intermetallic Mg$_{2}$Au$_{3}$Bi [P4/mmm] | PBEsol | incompressibility: 91 GPa
intermetallic Fe$_{2}$PtNi [I$\bar{4}$m2] | PET-OMat-S (machine-learned potential) | incompressibility: 177 GPa
LaPt2Au2 [Immm] | PBEsol | incompressibility: 141 GPa
intermetallic CaAu$_{4}$Al$_{8}$ [I4/mmm] | MACE-MPA-0 (machine-learned potential) | incompressibility: 98 GPa
intermetallic Pd$_{6}$Ag$_{5}$Bi [Cmmm] | PET-OMat-S (machine-learned potential) | incompressibility: 116 GPa
intermetallic SrCaCu$_{4}$Al$_{6}$ [P6/mmm] | PET-OMAD-S (machine-learned potential) | incompressibility: 78 GPa
C$_{2}$N$_{5}$Nb$_{2}$W$_{5}$ [P$\bar{6}$m2] | MACE-MPA-0 (machine-learned potential) | incompressibility: 391 GPa
intermetallic CoCuAl$_{3}$ [R3m] | PBEsol | incompressibility: 113 GPa
Ta$_{4}$Ti$_{3}$C$_{7}$ (tantalum titanium carbide) [R3m] | PET-MAD-S 1.6 (machine-learned potential) | incompressibility: 244 GPa
Zr4IrPt3Ga2Al2 [Imm2] | PET-OMAD-S (machine-learned potential) | incompressibility: 139 GPa
intermetallic RhIn$_{2}$ [P$\bar{6}$2m] | PET-OMAD-S (machine-learned potential) | incompressibility: 108 GPa
CN$_{6}$Nb$_{6}$W [P3m1] | PET-OMat-S (machine-learned potential) | incompressibility: 321 GPa
MgHgZnTe$_{3}$ (magnesium mercury zinc telluride) [Imm2] | PET-OMat-S (machine-learned potential) | incompressibility: 36 GPa
IrCo8 [I4/mmm] | PBEsol | incompressibility: 239 GPa
CaLa$_{2}$ZrO$_{6}$ (calcium lanthanum zirconium oxide) [R$\bar{3}$] | MACE-MPA-0 (machine-learned potential) | incompressibility: 85 GPa
intermetallic Co$_{2}$CuAgAl$_{4}$ [C222] | PBEsol | incompressibility: 154 GPa